With PBEsol on HSE06 geometries, we obtain for Al_{Zr}-Ta_{Hf} in ZrHfO4 (space group Pc, no. 7) (polar orthorhombic phase, Hf and Zr in alternate (001) planes, charge -1, spin 1/2, about C1 symmetry, nucleus: Zr with 7 O at 2.05 to 2.31 Å, 3.43 Å from the atom with the most spin) (remark: not checked against measurements) a quadrupolar coupling constant of ⁹¹Zr of 19.1 MHz. Calculations on Nb on Hf's site next to Zr on Hf's site in monoclinic HfO2 (space group P21/c) (charge 0, spin 1/2, about C1 symmetry, nucleus: Zr with 7 O at 2.04 to 2.27 Å, part of the defect, 3.92 Å from the atom with the most spin) with PBEsol on HSE06 geometries (remark: not checked against measurements) yield a quadrupolar coupling constant of ⁹¹Zr of -22.7 MHz. Calculations on Ga on Zr's site next to Sc on Zr's site in monoclinic ZrO2 (space group P21/c) (charge -1, spin 1/2, about C1 symmetry, nucleus: Zr with 7 O at 2.05 to 2.27 Å, 3.68 Å from the atom with the most spin) with r2SCAN on HSE06 geometries (remark: this charge is never the stable one) yield a quadrupolar coupling constant of ⁹¹Zr of -24.3 MHz and a spin density integrated over the atom's Voronoi cell of -0.002 electrons. With HSE06 hybrid DFT, we obtain for La_{Zr}-Va_{O} in zircon (ZrSiO4) (charge -2, spin 1/2, about Cs symmetry, nucleus: Zr with 7 O at 2.13 to 2.32 Å, with the most spin) (remark: not checked against measurements) a quadrupolar coupling constant of ⁹¹Zr of 23.2 MHz and an EFG asymmetry parameter η of 0.26. With r2SCAN on HSE06 geometries, we obtain for C_{Si}-Zr_{Si} in alpha-quartz SiO2 (charge -1, spin 1/2, about C1 symmetry, nucleus: Zr with 5 O at 1.94 to 2.13 Å, part of the defect, 3.04 Å from the atom with the most spin) (remark: a lower, rearranged state exists) a quadrupolar coupling constant of ⁹¹Zr of -53.7 MHz and a spin density integrated over the atom's Voronoi cell of 0.036 electrons.